First-principles data

monoclinic hafnia, complex formed by substitutional W on the Hf site and substitutional Ca on the Hf site, charge -1, spin 1/2, about C1 symmetry, nucleus: W with 7 O at 1.90 to 2.22 Å, part of the defect and with the most spin by HSE06 => integrated spin magnetization in the atom's Voronoi volume 0.747 electrons, PAW-sphere s spin population of the atom 0.040 electrons, PAW-sphere p spin population of the atom 0.003 electrons, d contribution to the site's PAW-sphere spin magnetisation 0.726 electrons, f-electron spin density integrated over the atomic PAW sphere 0.001 electrons
monoclinic zirconium dioxide, complex formed by substitutional Al on the Zr site and substitutional Al on the Zr site, charge -1, spin 1/2, about C1 symmetry, nucleus: Zr with 7 O at 2.03 to 2.33 Å, 2.22 Å from the atom with the most spin by PBEsol on HSE06 geometries (remark: this charge is never the stable one; the isotropic part lacks core polarization) => ⁹¹Zr anisotropic hyperfine coupling constant b (A∥ = a + 2b) -1.55 MHz
AlN:Sr,Zr (8.33 and 8.33 cat%, respectively), layered hexagonal structure with the layers fixed flat, fully relaxed, single Al40Sr4Zr4N48 SQS by PBEsol (remark: not checked against measurements) => E − Ewz 216.3 meV per formula unit
CH2C(OH)CHCO on Rh(100) by detailed balance with unit sticking on r2SCAN+rVV10//rev-vdW-DF2 (remark: the same calculation in rev-vdW-DF2 missed its lab check on binding energies) => log10 k_des (s⁻¹) at 200 °C -22.9, log10 k_des (s⁻¹) at 300 °C -15.4, log10 k_des (s⁻¹) at 400 °C -10.2
titanium aluminide (P4/mmm, tetragonal), free-standing 1.27 nm diameter [001] nanowire, indices of the four-atom cell, 32 atoms per repeat, Al16Ti16 by r²SCAN (remark: this method missed its lab check on elements' work functions; magnetic here, unlike the bulk, perhaps spuriously) => work function 3.77 eV
bismuth telluride (R-3m, rhombohedral), cleavage on the (0001) plane, tetradymite structure, cleaved between atomic planes 2.97 Å apart, Te-terminated on both sides by r2SCAN+rVV10 (remark: on a k-mesh that may miss the band edges) => computed band gap at large rigid separation 0.84 eV
wurtzite GaN (P63mc), B on Ga's site next to interstitial Be, charge +2, Cs symmetry, local vibrational mode: the 12th highest of 13, shared by the defect's Be and B, in a phonon gap by r²SCAN (remark: its lab check passed, but had no case like this) => Δω_harm (¹¹B→¹⁰B at defect B) 2.9 cm-1
6-cation-layer free-standing (-201) slab of C2/m θ-Al2O3, Miller indices referred to a 11.8 × 2.9 × 5.6 Å cell, 2×1 surface cell, 2 H2O adsorbed per 41 Å² cell on each surface by LDA on r2SCAN+rVV10 geometries (remark: not checked against measurements; sensitive to the arrangement of H) => magnitude of the vacuum-level offset between the two faces 0.01 eV
Ru(10-10) with 4.4×10¹⁴ cm⁻² F adsorbed on the terrace, etch step *RuF2 + *F → RuF3(g) (the Ru is an adatom, and takes F from the terrace), simulation cell with a 0.92 nm² cross-section parallel to the surface by rev-vdW-DF2//r2SCAN+rVV10 (remark: not checked against measurements; its electronic state is in doubt; r2SCAN+rVV10's magnetism here may be an artefact) => activation energy 0.09 eV, barrier for the reverse step, starting from the adsorbed products 0.05 eV
reaction 13 ZrSi2(s) + Zr(CH3)2Cp2(g) → 14 ZrSi(s) + 12 SiC(s) + 8 H2(g) by rev-vdW-DF2 (remark: this method missed its lab check, putting depositions too far uphill) => ΔE_elec of reaction -5.67 eV, ΔG at 200 °C with each gas at 1 bar -10.03 eV, ΔG at 300 °C with each gas at 1 bar -10.61 eV, ΔG at 400 °C with each gas at 1 bar -11.19 eV
amorphous Ga-Zn-O with Ga:Zn = 1:5, O vacancy holding one H (charge 0; as H on metal; the missing O was bonded to 4 Zn; nearest metals Zn at 2.0 Å, Zn at 2.0 Å, Zn at 2.1 Å, Zn at 2.3 Å and Zn at 3.5 Å) by HSE06 on r2SCAN geometries (remark: not checked against measurements; a learned potential made the glass; it may ionize in a larger cell; this form is never the stable one in HSE06) => standard deviation of the full EPR spectrum due to In, Ga and H hyperfine splittings 1.2 mT, square root of the second central moment of the full EPR spectrum due to In, Ga and H hyperfine interactions without the nucleus contributing most 0.6 mT, effective fraction of the ~150-atom cell over which the spin is delocalised (participation ratio) 0.045
initially bare anatase TiO2(001), after replacing 10.9 O per nm² by S, 1.28 nm² cell by r2SCAN+rVV10 (remark: a rebuilt layer, which a real surface needn't reach; from a provisional projection; the starting surface has a lower form) => mean S-Ti ICOHP for added S bonded to 2 Ti -4.42 eV, mean ICOBI per S–Ti bond, added S with 2 Ti neighbors 1.03